First-principles data

With hybrid DFT (HSE06), we obtain for a Ca substitutional on Al neighboring Cu at an interstitial site in alpha-alumina (remark: the host may rearrange around Ca_Al–Cu_i(-2)) an ε(0/-2) − Ev of 7.40 eV and an Ec − ε(0/-2) of 0.71 eV.
With DD-RSH-CAM, we obtain for S on Zn's site in Zn4Se3S in P-43m an ε(+2/+1) − Ev of 0.34 eV, an Ec − ε(+2/+1) of 2.87 eV, an ε(+1/0) − Ev of 0.78 eV, an Ec − ε(+1/0) of 2.44 eV, an ε(0/-1) − Ev of 2.08 eV and an Ec − ε(0/-1) of 1.14 eV.
Calculations on Te on Sb's site in Ti2Ni2GaSb in I-42d with hybrid DFT (HSE06) (remark: further charges may be stable) yield an ε(+1/0) − Ev of 0.70 eV and an Ec − ε(+1/0) of 0.01 eV.
Calculations on a Zn vacancy defect in Cd2ZnO3 in Imm2 with r2SCAN with HSE06 band edges (remark: further charges may be stable) yield an ε(+2/0) − Ev of 0.44 eV, an Ec − ε(+2/0) of 0.82 eV, an ε(0/-2) − Ev of 1.20 eV and an Ec − ε(0/-2) of 0.06 eV.